DFT results

When Y3Ni2RhAs3 (Cmcm) is calculated with DFT (r2SCAN), the atomic volume is 18.7 A^3/atom.
We ran DFT (r2SCAN) on Ge12Si12O47Te (P1) and found that its atomic volume is 13.6 A^3/atom.
When DyIn3O6 (I2_12_12_1) is calculated with DFT (r2SCAN), the atomic volume is 13.6 A^3/atom.
When Cr2Mn2SiB4 (Immm) is calculated with DFT (r2SCAN), the atomic volume is 8.6 A^3/atom.
We ran DFT (r2SCAN) on Mg3HfTi5O3N6 (I4mm) and found that its atomic volume is 9.8 A^3/atom.
We ran optB86b-vdW on Cs3Li2SiAs3 (C2/m) and found that its atomic volume is 28.4 A^3/atom.
We ran DFT (r2SCAN) on CaSiP2 (P4_12_12) and found that its atomic volume is 21.1 A^3/atom.
We ran DFT (PBEsol) on LiCuAl (P3m1) and found that its atomic volume is 13.0 A^3/atom.